| Crystal | Space group | System | Functional | Remark | Result | experimental value |
|---|---|---|---|---|---|---|
| AlCTi₃ | Pm3̄m | - | DFT (PBEsol) | - | lowest optical phonon at the zone centre (negative if imaginary) 226.8 cm⁻¹ | - |
| HfNb₃ | P6̄m2 | - | PET-OMAD-S (machine-learned potential) | - | lowest optical phonon at the zone centre (negative if imaginary) -88.42 cm⁻¹ | - |
| ordered Si₀.₅Sn₀.₅ | P6₃mc | under uniaxial strain of +1% in the [11̄00] direction | GFN1-xTB (tight binding) | - | lowest optical phonon at the zone centre (negative if imaginary) 24.62 cm⁻¹ | - |
| Ba₂HfS₆V | P3̄m1 | - | PET-OMat-S (machine-learned potential) | - | lowest optical phonon at the zone centre (negative if imaginary) -50.16 cm⁻¹ | - |
| tetradymite-type Sb₂SeTe₂ | - | - | DFT-LDA | - | lowest optical phonon at the zone centre (negative if imaginary) 54.53 cm⁻¹ | - |
| HgZnS2 | P3m1 | - | PET-OMat-S+D3(BJ) (machine-learned potential) | - | lowest optical phonon at the zone centre (negative if imaginary) 18.53 cm⁻¹ | - |
| CCo₂FeSn | P4/mmm | - | MACE-MPA-0 (machine-learned potential) | - | lowest optical phonon at the zone centre (negative if imaginary) 129.6 cm⁻¹ | - |
| Ba₂BiMn₂Sb₃ | I4mm | - | DFT (PBE) | - | lowest optical phonon at the zone centre (negative if imaginary) -50.05 cm⁻¹ | - |
| Li₂N₈Pd₃S | R3̄m | - | MACE-MPA-0 (machine-learned potential) | - | lowest optical phonon at the zone centre (negative if imaginary) 32.22 cm⁻¹ | - |
| O3-NaScO2 | R-3m | -1.2% uniaxial strain along [0001] | DFT (PBE) | - | lowest optical phonon at the zone centre (negative if imaginary) 165.9 cm⁻¹ | - |
| yttrium monochloride (YCl) | P3̄m1 | - | r²SCAN+D3(BJ) | - | lowest optical phonon at the zone centre (negative if imaginary) 17.68 cm⁻¹ | - |
| CrO₁₂W₃ | R3̄ | - | PET-OMAD-S (machine-learned potential) | - | lowest optical phonon at the zone centre (negative if imaginary) -383.2 cm⁻¹ | - |
| ordered In₀.₅Ga₀.₅P | P4̄m2 | using the InGaAs₂ cell parameters | DFT (PBEsol) | - | lowest optical phonon at the zone centre (negative if imaginary) 84.74 cm⁻¹ | - |
| CoCuFe₂ | Pmmm | - | EAM (force field) | - | lowest optical phonon at the zone centre (negative if imaginary) 92.19 cm⁻¹ | - |
| fluorite CdF2 | Fm-3m | +2.4% biaxial strain in the (111) plane | DFT (PBE) | - | lowest optical phonon at the zone centre (negative if imaginary) 171.3 cm⁻¹; mean electronic relative permittivity 2.820; long-wavelength refractive index (mean over directions) 1.679; birefringence (extraordinary less ordinary index) 0.009 | unstrained CdF2 (C1 (fluorite), Fm-3m): refractive index 1.56 (at 589 nm); unstrained CdF2 (fluorite, Fm-3m): electronic permittivity 2.4 |
| FeIP | Pmn2₁ | under uniaxial strain of +1% in the [010] direction | MACE-MPA-0 (machine-learned potential) | doubtful: it relaxed to a cell whose proportions differ from the given one's by over 8% | lowest optical phonon at the zone centre (negative if imaginary) 63.35 cm⁻¹ | - |
| ordered In₀.₅Al₀.₅P₀.₅Sb₀.₅ | P4̄m2 | - | MACE-MPA-0 (machine-learned potential) | - | lowest optical phonon at the zone centre (negative if imaginary) 53.62 cm⁻¹ | - |
| Cu₂Li | I4/mmm | - | PET-OMat-S (machine-learned potential) | - | lowest optical phonon at the zone centre (negative if imaginary) 172.2 cm⁻¹ | - |
| PbS₂Sn | P4/mmm | shear strain of +1.5% between the [110] and [001] directions | MACE-MPA-0 (machine-learned potential) | - | lowest optical phonon at the zone centre (negative if imaginary) -103.2 cm⁻¹ | - |
| HgO | P3221 | +0.75% biaxial strain in the (0001) plane | DFT-LDA | - | lowest optical phonon at the zone centre (negative if imaginary) 37.17 cm⁻¹ | - |
| BiKO₂ | R3̄m | - | DFT (r2SCAN) | - | lowest optical phonon at the zone centre (negative if imaginary) -91.62 cm⁻¹ | - |
| cubic gallium monoarsenide | - | under uniaxial strain of -1.5% in the [111] direction | DFT (PBE) | - | lowest optical phonon at the zone centre (negative if imaginary) 253.5 cm⁻¹ | - |
| Ga₂HgO₆Pb₂ | R3̄m | - | MACE-MPA-0 (machine-learned potential) | - | lowest optical phonon at the zone centre (negative if imaginary) -110.8 cm⁻¹ | - |
| MoS2 | - | sheet, +4% biaxial strain in its plane | REBO (force field) | - | lowest optical phonon at the zone centre (negative if imaginary) 277.8 cm⁻¹ | - |